Simulation summary

| compound | space group | method | result |
|---|---|---|---|
| W₂Ga₃Al₄ | C2/m | DFT (r2SCAN) | aluminum 3p occupation number per atom 2.1; normalized first moment of the occupied Al 3p projected density of states about EF -4.69 eV |
| LaC₂IO₆ | C2/c | DFT (r2SCAN) | iodine 5p occupation number per atom 4.5; barycentre of the filled part of the I 5p band referenced to the valence band edge Ev -0.81 eV; oxygen 2p occupation number per atom 4.6; barycentre of the filled part of the O 2p band referenced to the valence band edge Ev -3.58 eV |
| CaTi3O7 | Pnma | DFT (r2SCAN) | titanium 3d occupation number per atom 2.0; barycentre of the filled part of the Ti 3d band referenced to the valence band edge Ev -2.48 eV; oxygen 2p occupation number per atom 4.9; barycentre of the filled part of the O 2p band referenced to the valence band edge Ev -1.91 eV |
| Na₂Sr₂Zn | I4/mmm | DFT (r2SCAN) | zinc 3d occupation number per atom 10; normalized first moment of the occupied Zn 3d projected density of states about EF -7.13 eV |
| ZrMoCr₄ | F4̄3m | DFT (r2SCAN) | zirconium 4d occupation number per atom 3.0; normalized first moment of the occupied Zr 4d projected density of states about EF -2.31 eV; molybdenum 4d occupation number per atom 5.2; normalized first moment of the occupied Mo 4d projected density of states about EF -2.31 eV; chromium 3d occupation number per atom 5.1; normalized first moment of the occupied Cr 3d projected density of states about EF -2.10 eV |
| RbUSeS | R3m | r²SCAN+rVV10 | rubidium 4p occupation number per atom 6.0; normalized first moment of the occupied Rb 4p projected density of states about EF -12.76 eV; uranium 6d occupation number per atom 2.1; uranium 5f occupation number per atom 3.1; normalized first moment of the occupied U 5f projected density of states about EF -0.77 eV; selenium 4p occupation number per atom 4.7 |
| Ra₂YOsO₆ | Fm3̄m | DFT (r2SCAN) | yttrium 4d occupation number per atom 1.4; barycentre of the filled part of the Y 4d band referenced to the valence band edge Ev -4.05 eV; osmium 5d occupation number per atom 5.3; barycentre of the filled part of the Os 5d band referenced to the valence band edge Ev -4.40 eV; oxygen 2p occupation number per atom 5.1; barycentre of the filled part of the O 2p band referenced to the valence band edge Ev -3.39 eV |
| Y₈Ge₅As | I4̄ | DFT (r2SCAN) | arsenic 4s occupation number per atom 1.5; normalized first moment of the occupied As 4s projected density of states about EF -11.42 eV; arsenic 4p occupation number per atom 3.9; normalized first moment of the occupied As 4p projected density of states about EF -3.43 eV |